| Compound | Symmetry | Theory | Remark | ΔHf [eV atom⁻¹] |
|---|---|---|---|---|
| trigonal ReMoS2Te2 | P3m1, trigonal | LDA | doubtful: it includes the strain energy of another functional's geometry | -0.38 |
| InB4N5 | R3m | PET-MAD-S 1.6 (machine-learned potential) | - | -0.59 |